DFT results

clean ruthenium (0001) surface, tetrakis(dimethylamido)hafnium adsorbed on a full inhibitor layer of iodoethane (bound by EtI → C2H4* + I* + ½ H2; 2.5 per nm²), less one molecule per cell,, supercell area of 1.57 nm² by r2SCAN+rVV10 (remark: the inhibitors move aside, over an unknown barrier) -> shortest distance from the molecule's N to the surface's Ru 2.21 Å, shortest distance from the molecule's Hf to the surface's Ru 2.86 Å, height of the precursor's Hf above the undisturbed layer's top heavy atom 0.4 Å, net Bader charge of the adsorbed molecule 0.05 e